{"compound": "fluorinated bixbyite In2O3(111), with 3.4 F per nm²", "system": "reaction In(PMe3)* + 3 F* → In vacancy + InF3(PMe3)(g) at a top In atom (originally bonded to 3 O and 3 F), 1.78 nm² cell", "method": "rev-vdW-DF2//r2SCAN+rVV10", "remark": "not checked against measurements; a state may be metastable", "E_des(etch product) [eV]": 5.15}
{"compound": "H2S/amorphous HfO2 adsorption system with a bare substrate", "system": "coverage 0.84 per nm², reacted: split into SH (on Hf) and H (on O), 1 S-H bond opened", "method": "rev-vdW-DF2//r2SCAN+rVV10", "remark": "not checked against measurements; one small patch, and a learned potential made the glass; other products may be lower", "adsorption energy with surface reaction, referenced to the gas-phase molecule (exothermic negative) [eV]": -1.84}
{"compound": "W-site Ag in amorphous WN", "system": "mean across local environments, one per site", "method": "PBEsol on r2SCAN geometries", "remark": "not checked against measurements; a learned potential made the glass; only 2 sites gave a value; sites were chosen for an easy hop of the host's atom", "vacancy-mediated migration barrier into an adjacent W vacancy [eV]": 0.08}
{"compound": "an isolated pair of neutral Cs and Tl atoms", "system": "lowest electronic state found, classical scattering by the repulsive part of the potential, by centre-of-mass energy", "method": "scalar-relativistic MP2", "remark": "not checked against measurements", "diffusion cross section at 100 eV [Å²]": 6.36, "diffusion cross section at 300 eV [Å²]": 4.09, "diffusion cross section at 1000 eV [Å²]": 2.37, "diffusion cross section at 3000 eV [Å²]": 1.32}
{"compound": "gas-phase dissociative ionization e⁻ + MgCl(SMe) → MgCl⁺ + SMe + 2 e⁻", "method": "ωB97M-V//ωB97X-D3(BJ)", "remark": "not checked against measurements", "0 K thermochemical threshold energy [eV]": 10.84}
{"compound": "Li2 Ni12 P7", "space_group": "P-6", "system": "structure optimized with r2SCAN", "method": "r2SCAN meta-GGA", "product of bulk resistivity and electron mean free path for current along a, with constant mean free path [×10⁻¹⁶ Ω m²]": 25.4, "ρ₀λ product along c (constant mean free path approximation) [×10⁻¹⁶ Ω m²]": 11.9, "resistivity × mean free path (constant MFP, based on direction-averaged conductivity) [×10⁻¹⁶ Ω m²]": 18.5}
{"compound": "CH2CH(O)CHC/Ir(111) adsorption system", "method": "r2SCAN+rVV10//rev-vdW-DF2", "remark": "the same calculation in rev-vdW-DF2 missed its lab check", "ΔEf (vs. CH4(g), H2O(g), H2(g)) [eV]": 4.16}
{"compound": "wurtzite BeO", "space_group": "P6_3mc", "system": "phosphorus replacing beryllium, in the q = +3 charge state", "method": "r2SCAN + T-matrix", "remark": "not checked against measurements; the defect's scattering is probably a little low; a weak resonance can come from the cell's size", "resonant frequency of phonon–defect scattering [THz]": 7.3}
{"compound": "gaseous OsBr2", "system": "name: osmium dibromide", "method": "B2GP-PLYP-D3(BJ)//ωB97X-D3(BJ)", "remark": "not checked against measurements", "vertical IP [eV]": 9.01, "adiabatic ionization energy [eV]": 8.98, "vertical electron affinity (VEA) [eV]": 2.81, "electron affinity E(optimized neutral) − E(optimized anion) [eV]": 2.85, "anion vertical electron detachment energy (VEDE) [eV]": 2.91}
{"compound": "amorphous Al2O3 with 7.2 OH per nm²", "system": "MoO2Cl2 adsorbed on a full inhibitor layer of CF3COOH (bound by CF3COOH + OH* → C2O2F3* + H2O; 3.6 per nm²), less one molecule per cell,, 1.11 nm² cell", "method": "transition-state theory on rev-vdW-DF2//r2SCAN+rVV10", "remark": "not checked against measurements; one patch of a glass that a learned potential made; the slab has a lower form; with estimated vibrations", "Arrhenius activation energy for molecular desorption (400 °C) [eV]": 0.90, "250 °C rate constant for desorption as the intact molecule, as log10(k/s⁻¹)": 9.8, "400 °C rate constant for desorption as the intact molecule, as log10(k/s⁻¹)": 11.7, "550 °C rate constant for desorption as the intact molecule, as log10(k/s⁻¹)": 13.0}
{"compound": "pseudomorphic Fe on Pt(100)", "method": "RPBE", "remark": "the same calculation in r2SCAN+rVV10 missed its lab check on wetting", "energy per atom to add ML 1, referenced to strain-free bulk metal (negative if wetting) [eV]": -0.01, "per-atom energy of added monolayer 2 with the unstrained bulk metal as zero [eV]": 0.05, "per-atom energy of added monolayer 3 with the unstrained bulk metal as zero [eV]": -0.06, "energy per unit area to cover the bare substrate with one monolayer taken from the bulk metal [J/m²]": -0.02, "Eb(1 ML) = (E_slab + N E_atom − EML/slab)/N [eV]": 4.28, "energy per atom for the first ML to go subsurface, under the outermost substrate layer [eV]": -0.89}
{"compound": "ordered Hf0.5Zr0.5O2", "space_group": "Pc", "system": "aluminum replacing hafnium, polar orthorhombic phase, Hf and Zr in alternate (001) planes, charge 0, spin 1/2, about C1 symmetry, nucleus: O with 2 Hf at 2.01 to 2.23 Å and 1 Zr at 2.17 Å, 2.67 Å from the atom with the most spin", "method": "HSE06 hybrid DFT", "remark": "a lower, rearranged state exists", "a_iso(¹⁷O) [MHz]": -11.2, "¹⁷O axial hyperfine parameter b with A∥ = a + 2b [MHz]": -9.71, "quadrupolar coupling constant χ of oxygen-17 [MHz]": 1.76, "quadrupolar asymmetry parameter ηQ": 0.56, "integrated spin magnetization in the atom's Voronoi volume [electrons]": 0.054, "local s-channel spin population (PAW-sphere projection) [electrons]": 0.002}
{"compound": "OH-terminated amorphous SiO2 (4.1 OH nm⁻²)", "system": "reaction C3H9Si* + H2 → C3H10Si + H* at a full inhibitor layer of (diethylamino)trimethylsilane (bound by SiMe3(NEt2) + H* → SiC3H9* + C4H11N; 2.8 per nm²), simulation cell cross-section 1.45 nm²", "method": "ωB97M-V//r2SCAN+rVV10", "remark": "r2SCAN+rVV10 missed its lab check on layers' densities and losses; one patch of a glass that a learned potential made; the slab has a lower form", "ΔE‡ (from the adsorbed state) [eV]": 2.62, "energy of the transition state with respect to the separated reactants [eV]": 2.59, "ΔEr for forming the adsorbed products from the non-interacting reactants [eV]": 0.84, "overall reaction energy, separated reactants to separated products [eV]": 1.29, "E_des of the gaseous product [eV]": 0.46}
{"compound": "Pca2_1 HfO2:(Y,Gd) with 3.12% Y and 3.12% Gd on the cation sublattice and 1.56% charge-compensating V_O on the O sublattice", "system": "σ = 0, single SQS configuration, Hf30YGdO63", "method": "r2SCAN+rVV10", "ECN of Y": 6.7, "mean bond length around Y [Å]": 2.263, "ECN of Hf": 6.7, "mean bond length around Hf [Å]": 2.129, "ECN of Gd": 6.1, "mean bond length around Gd [Å]": 2.289}
{"compound": "the aqueous cleavage of the Ge-N bond of Ge(OH)3-NHGe(OH)3 (a cluster model of the oxidised surface of a nitride of Ge) by H3PO4", "system": "3 further explicit waters, etchant at 1 mol/L, associative path", "method": "ωB97M-V/SMD//B3LYP-D4", "remark": "this method missed its lab check", "Gibbs free energy of the reactant complex relative to the separated reactants at 25 °C [kJ/mol]": 12.6, "G(TS1) − G(separated reactants) for Ge–O formation at 25 °C [kJ/mol]": 14.9, "Gibbs free energy of the intermediate (adduct) relative to the separated reactants at 25 °C [kJ/mol]": -9.7, "Gibbs free energy of TS2 (Ge–N bond cleavage) relative to the separated reactants at 25 °C [kJ/mol]": 5.8, "ΔGPC relative to isolated reactants (T = 25 °C) [kJ/mol]": -26.3}
{"compound": "gas-phase ion-pair formation e⁻ + SiH2(NHtBu) → SiH2⁻ + NHtBu⁺ (rearranged) + e⁻", "method": "r2SCAN-D4//ωB97X-D3(BJ)", "remark": "not checked against measurements", "0 K thermochemical threshold energy [eV]": 7.03}